{"formula": "monoclinic K3CsFr2Cl6", "sg": "C2/m, #12", "xc": "r2SCAN meta-GGA", "mean distance d_avg of the 6 nearest atoms from the Cl site [Å]": 3.354}